r2SCAN+rVV10 run on GdCsS2 (R-3m, no. 166), calculated at 300 K finished: wavenumber below which vibrational modes carry 50% of the heat current = 49 cm^-1, wavenumber below which vibrational modes carry 90% of the heat current = 106 cm^-1
DFT (r2SCAN) run on YSiF7 (P2_1, no. 4), calculated at 600 K finished: wavenumber below which vibrational modes carry 50% of the heat current = 79 cm^-1, wavenumber below which vibrational modes carry 90% of the heat current = 527 cm^-1
DFT (r2SCAN) run on SnZrO4 (Cmmm, no. 65), calculated at 300 K finished: wavenumber below which vibrational modes carry 50% of the heat current = 94 cm^-1, wavenumber below which vibrational modes carry 90% of the heat current = 239 cm^-1
DFT (r2SCAN) run on InCa3P3 (Pnma, no. 62), calculated at 300 K finished: wavenumber below which vibrational modes carry 50% of the heat current = 47 cm^-1, wavenumber below which vibrational modes carry 90% of the heat current = 150 cm^-1
DFT (r2SCAN) run on Pr2O3 (Ia-3), at 300 K finished: wavenumber below which vibrational modes carry 50% of the heat current = 44 cm^-1, wavenumber below which vibrational modes carry 90% of the heat current = 105 cm^-1
DFT (r2SCAN) run on magnesium tungstate (P2/c, no. 13), calculated at 300 K finished: wavenumber below which vibrational modes carry 50% of the heat current = 62 cm^-1, wavenumber below which vibrational modes carry 90% of the heat current = 263 cm^-1
r2SCAN+rVV10 run on NaC6O2Br4 (P21/c), at 300 K finished: wavenumber below which vibrational modes carry 50% of the heat current = 43 cm^-1, wavenumber below which vibrational modes carry 90% of the heat current = 117 cm^-1
DFT (r2SCAN) run on SnK2O2 (P2_12_12_1, no. 19), calculated at 300 K finished: wavenumber below which vibrational modes carry 50% of the heat current = 36 cm^-1, wavenumber below which vibrational modes carry 90% of the heat current = 150 cm^-1
r2SCAN+U run on Ti2NiO5 (C2/c, no. 15), calculated at 300 K finished: wavenumber below which vibrational modes carry 50% of the heat current = 83 cm^-1, wavenumber below which vibrational modes carry 90% of the heat current = 224 cm^-1
r2SCAN+rVV10 run on Ba2HOAt (C2/m, no. 12), calculated at 300 K finished: wavenumber below which vibrational modes carry 50% of the heat current = 37 cm^-1, wavenumber below which vibrational modes carry 90% of the heat current = 282 cm^-1
DFT (r2SCAN) run on MgCaGe2O6 (C2/c, no. 15), calculated at 600 K finished: wavenumber below which vibrational modes carry 50% of the heat current = 89 cm^-1, wavenumber below which vibrational modes carry 90% of the heat current = 350 cm^-1
r2SCAN+U run on NiCa2Te4O10Cl2 (P-1, no. 2), calculated at 300 K finished: wavenumber below which vibrational modes carry 50% of the heat current = 47 cm^-1, wavenumber below which vibrational modes carry 90% of the heat current = 282 cm^-1